the aqueous cleavage of the Si-N bond of SiF3-N(SiH3)2 (a cluster model of silicon nitride) by water, 6 further explicit waters, in pure water, associative path | r²SCAN-D4/SMD//B3LYP-D4 (remark: this method missed its lab check; the vibrations don't confirm a saddle) | ΔG of TS1 for Si-O bond formation at 25 °C with respect to the separate reactants 34.7 kJ mol⁻¹
the aqueous oxidation of the Si-H bond of SiF3-H by H2O2 with F⁻, 3 further explicit waters, etchant at 1 mol/L, its parts already together, multistep oxidation | PBE0-D3(BJ)/SMD//B3LYP-D4 (remark: this method missed its lab check; no saddle was found, so a constrained structure stands in for it) | ΔG of TS1 for Si-O bond formation at 25 °C with respect to the separate reactants 24.1 kJ mol⁻¹